| Compound | Space group | Case | Method | Remark | Result |
|---|---|---|---|---|---|
| V6Co5Ir | Immm | - | r²SCAN | - | net magnetic moment μ 0.96 μB/atom |
| (11-20)-oriented SrCa8Pd6 surface | R-3 | film 8.6 angstroms in thickness | GGA-PBEsol | - | surface energy per unit area 0.79 J/m^2 |
| Mn5Ir | P-62m | Zn substituting for Mn (next to 2 Ir and 10 Mn), 1 in 30 | HSE | - | electronic density of states near the Fermi level (within about 0.4 eV) 0.765 states/eV per atom |
| AlB7Sb8 | Imm2 | - | HSEsol | - | calculated E_g 0.85 eV |
| ZnGa2O4 | Imma | neutral Zn vacancy, 28-atom cell, from the pure elements | r2SCAN+rVV10 | - | E_f 6.07 eV |
| Au2Sn | I4/mmm | (110) surface, 13.1 Å film | HSE | - | calculated E_g 0.00 eV |
| MgCdTe2 | Cm | (010) surface, 11.4 Å film | HSE | - | electron affinity χ 3.38 eV |
| (010)-oriented AuCuNi3Sn2 surface | Cm | film 9.8 angstroms in thickness | r²SCAN | - | electronic density of states near the Fermi level (within about 0.2 eV) 0.640 states/eV per atom |
| HfSeTe | Cm | neutral point defect V_Se (site 3 of 3), 27-atom cell, μ_i = μ_i(pure element) | rVV10 | - | E_f 3.52 eV |
| (11-20)-oriented Cu3Al surface | P3m1 | film 4.0 angstroms in thickness | HISS | - | WF 4.58 eV |
| LaCu2GaGe | P4/nmm | Al substituting for Ga, 25% Al | r²SCAN | - | unit-cell edge length a 4.214 Å; c-axis lattice parameter 10.21 Å; avg. dopant–NN distance (4 neighbors) 2.498 Å; change in cell volume per atom 0.172 % |
| fcc VH2 | - | point defect Sn_V, substitution level 1/16 | r²SCAN | doubtful | unit-cell edge length a 4.348 Å; avg. dopant–NN distance (8 neighbors) 2.456 Å; change in cell volume per atom 11.92 % |
| LaY2In9 | P4/mmm | point defect Ta_Y, substitution level 1/4 | HSE12 | - | electronic density of states near the Fermi level (within about 0.4 eV) 0.370 states/eV per atom |
| Pb4MgSe3S2 | P1 | - | r²SCAN | doubtful | conduction-band effective mass 0.23 mₑ |
| InAu7Ge2 | I4/mmm | - | r²SCAN | - | electronic density of states near the Fermi level (within about 0.2 eV) 0.338 states/eV per atom; Hill shear modulus 11.00 GPa; VRH Young's modulus 31.94 GPa; elastic stiffness constant C11 128.5 GPa; elastic stiffness constant C12 89.51 GPa; elastic stiffness constant C13 110.9 GPa |
| Sc3Ni7P4 | C2/m | point defect Mn_Ni (site 2 of 4), substitution level 1/14 | HSE | - | DOS spin polarization near E_F -8.11 %; total spin magnetic moment of the cell 7.626 μ_B; maximum atom-resolved spin moment 3.884 μ_B |
| Na3H2I | - | (100) thin film, ~9 Å thick, indexed on the ordered crystal's axes, outermost Na replaced by Rb | HSE | - | calculated lowest direct bandgap 3.600 eV |
| CdZn5Te6 | P3m1 | - | r²SCAN | - | unit-cell edge length a 4.369 Å; c-axis lattice parameter 21.50 Å |
| TaV2C2 | R-3m | - | HSE | - | electronic density of states near the Fermi level (within about 0.4 eV) 0.387 states/eV per atom |
| Sc5CuSe5S3 | Cm | - | HSE | - | average nearest-neighbor distance around S (CN = 4) 2.567 Å; average nearest-neighbor distance around Se (CN = 4) 2.648 Å |
| Zr4AuGaN2 | P-6m2 | neutral point defect V_Ga, 32-atom cell, μ_i = μ_i(pure element) | r2SCAN+SOC | doubtful: it includes the strain energy of another functional's geometry | E_f 2.96 eV |
| Zr2IrPtSi2 | Pmn21 | - | MACE-MPA-0 (machine-learned potential) | - | Hill shear modulus 99.38 GPa; VRH Young's modulus 254.5 GPa; ν_H 0.281; aggregate compressional wave velocity V_P 5.559 km/s; transverse elastic wave velocity in the polycrystal 3.070 km/s; Debye temperature from elastic wave velocities 400.6 K |
| (110)-oriented ordered Ba0.5Sr0.5Te surface | P4/mmm | film 10.2 angstroms in thickness | HSE | - | mean nearest-neighbor separation 3.375 Å; slab thickness between the outermost nuclei 7.067 Å; minimum distance between any two atoms 3.261 Å |
| ordered Ni5Al0.5In2.5 | Immm | - | MACE-MPA-0 (machine-learned potential) | - | transverse elastic wave velocity in the polycrystal 2.253 km/s; Debye temperature from elastic wave velocities 312.9 K |
| (010)-oriented LaYFe2CGe2 surface | Cm | film 4.0 angstroms in thickness | GGA-PBEsol | - | mean nearest-neighbor separation 2.121 Å; slab thickness between the outermost nuclei 2.991 Å; minimum distance between any two atoms 1.732 Å |
| (100)-oriented LaZr2Ir2 surface | I4/mmm | film 9.0 angstroms in thickness | r²SCAN | - | WF 3.55 eV |
| Ta4W3 | I4/mmm | neutral W vacancy (next to 8 Ta), 35-atom cell | HISS | - | electronic density of states near the Fermi level (within about 0.4 eV) 0.685 states/eV per atom |
| RhAuGa3 | C2/m | (110) surface, 4.4 Å film | r²SCAN | doubtful: the cells may differ in a second way, such as a distortion that only some of them made, so their differences needn't come from the stated change | surface energy per unit area 0.89 J/m^2 |
| CaPdIn4 | P21/m | neutral point defect V_In (next to 3 Ca, 6 In and 3 Pd), 24-atom cell, μ_i = μ_i(pure element) | OFR2 | doubtful: it includes the strain energy of another functional's geometry | E_f 1.62 eV |
| CuTa2O6 | P-1 | - | r²SCAN | doubtful | conduction-band effective mass 2.26 mₑ |
| MoPt3 | P63/mmc | - | MACE-MPA-0 (machine-learned potential) | - | Hill shear modulus 108.6 GPa; VRH Young's modulus 287.1 GPa; elastic stiffness constant C11 438.7 GPa; elastic stiffness constant C12 201.6 GPa; elastic stiffness constant C13 175.5 GPa; elastic stiffness constant C33 438.8 GPa |
| PdRuF6 | R-3 | Fe substituting for Ru, 1 in 4 | r²SCAN | doubtful: the run may have ended in a false, metastable or unconverged electronic or spin state | substitution energy E_sub -2.46 eV |